DFT results

[r2SCAN+rVV10] Ba2Cd (I4/mmm): nearest neighbours (Ba–Cd) = 3.60 Å
[r2SCAN+rVV10] C12H15NO6 (P21): nearest neighbours (H–O) = 1.01 Å, nearest neighbours (H–N) = 1.02 Å, nearest neighbours (C–H) = 1.08 Å, nearest neighbours (C–O) = 1.21 Å, nearest neighbours (O–O) = 1.45 Å
[r²SCAN] Ba2PdCu (P21/m, No. 11): nearest neighbours (Pd–Cu) = 2.66 Å, nearest neighbours (Ba–Cu) = 3.24 Å
[r2SCAN+rVV10] Hg3Cd3P2Cl6 (P-3m1): nearest neighbours (Hg–P) = 2.41 Å, nearest neighbours (Cd–P) = 2.51 Å, nearest neighbours (Cd–Cl) = 2.58 Å
[r²SCAN] PuCuSbH (P3m1): nearest neighbours (Cu–H) = 1.63 Å, nearest neighbours (Pu–H) = 2.49 Å, nearest neighbours (Cu–Sb) = 2.55 Å
[r²SCAN] Ta6Mo5Co (Immm, No. 71): nearest neighbours (Ta–Mo) = 2.73 Å, nearest neighbours (Ta–Co) = 2.76 Å
[r²SCAN] La2PtAuZn4 (Amm2): nearest neighbours (Zn–Zn) = 2.60 Å, nearest neighbours (Pt–Zn) = 2.72 Å, nearest neighbours (Au–Zn) = 2.75 Å, nearest neighbours (La–Pt) = 2.89 Å, nearest neighbours (La–Au) = 2.96 Å
[r²SCAN] Mn2Ni4Zn2C (I4/mmm): nearest neighbours (Ni–C) = 1.90 Å, nearest neighbours (Mn–C) = 1.96 Å, nearest neighbours (Ni–Zn) = 2.59 Å